Simulation summary

## the reaction CH3CH2C* → CH3CHC* + H* on Rh(111)
harmonic transition-state theory on optB88-vdW//rev-vdW-DF2 results
remark: the same calculation in rev-vdW-DF2 missed its lab check on barriers
log10 k$_f$(200 °C) in s⁻¹: 5.1
log10 k$_f$(300 °C) in s⁻¹: 6.4
log10 k$_f$(400 °C) in s⁻¹: 7.4
lg(k$_{rev}$/s⁻¹) at 300 °C, site-normalised, unit coverages: 7.1